DFT results

RhCp adsorbed on Rh(100) was studied in rev-vdW-DF2, where its net adsorbate charge (Bader partitioning of the electron density) equals 0.22 e, its ΔΦ upon adsorption (1 adsorbate per 1.16 nm²) equals -0.83 eV and its wavenumber of the stiffest harmonic adsorbate mode equals 3162 1/cm.
an atom of hydrogen bound to the silicon-terminated (110) face of Mo$_3$Si already covered with 14.8 fluorine atoms per square nanometer (surface cell area 1.35 nm²) was studied in rev-vdW-DF2 (remark: the surface itself rearranges; the layer rearranges into a lower form than its reference; may include a further rebuilding of the surface), where its net adsorbate charge (Bader partitioning of the electron density) equals -0.34 e, its work function change upon adsorption, ΔΦ equals -0.04 eV and its wavenumber of the stiffest harmonic adsorbate mode equals 1279 1/cm.
Within rev-vdW-DF2, NH$_3$ adsorbed on Ru(0001) already carrying 6.9 CH$_3$ adsorbates per square nanometre (surface cell area 1.02 nm²) is found to have a net adsorbate charge (Bader partitioning of the electron density) of 0.12 e, a work function change upon adsorption, ΔΦ of -0.32 eV and a wavenumber of the stiffest harmonic adsorbate mode of 3435 1/cm.
Al(CH3)2 adsorbed on Al-terminated γ-TiAl(110) precovered with 7.3 I per nm² (1.37 nm² cell) was studied in rev-vdW-DF2 (remark: the surface itself rearranges; the layer rearranges into a lower form than its reference; an adsorbed state may be short-lived; the layer has a lower arrangement that the search missed; the search may have missed a lower arrangement of the layer; may include a further rebuilding of the surface), where its net adsorbate charge (Bader partitioning of the electron density) equals 0.74 e, its work function change upon adsorption, ΔΦ equals -0.14 eV and its wavenumber of the stiffest harmonic adsorbate mode equals 3012 1/cm.